DFT results

At the HSE06 level, a Ge dangling bond (backed by two Ge and one Si) near the interface of SiO2 on relaxed Si0.25Ge0.75(001) (0.5 Å into the Si0.25Ge0.75 from interface 2, total charge 0, reaction: Ge-H → bare Ge + H in a nearby bond) (remark: one path at one site in one model; the products have a lower arrangement; this method missed its lab check) shows a reverse activation energy of 0.76 eV and an energy difference between final and initial states, E_f − E_i of 1.62 eV.

At the optB88-vdW//rev-vdW-DF2 level, MoO₂I₂ (#15) (remark: not checked against measurements; has imaginary modes) shows a ΔE_f (from solid Mo and O₂ gas and I₂ gas) of -1.45 eV per atom.

According to DD-PBE0 on HSE06 geometries, a vacancy of O next to a vacancy of O in Si2N2O (Cmc21) (charge +1, spin 1/2, about Cs symmetry, nucleus: N with 3 Si at 1.70 to 1.75 Å, 1.7 Å from the atom with the most spin, mean of 2 alike) (remark: this charge is never the stable one) has a ¹⁴N isotropic hyperfine coupling constant of 17.5 MHz, an axial part b of the ¹⁴N hyperfine interaction (A∥ = a_iso + 2b) of 2.85 MHz, a quadrupolar coupling constant C_Q for nitrogen-14 of -2.23 MHz and a net spin within the atom's Voronoi cell of 0.055 electrons.

According to r2SCAN on r2SCAN+rVV10 geometries, a surface Ga atom (bonded to 3 As, and to O of the adsorbate; 0.5 Å below the adsorbate-free surface's top heavy atom; one of 2 alike) beside intact adsorbed MoO2Cl2 on bare GaAs(110) (coverage 0.74 per nm²) has a ground-state Bader charge of Ga of 0.84 e and a Ga Bader charge (core-hole state, incl. hole charge) of 0.81 e.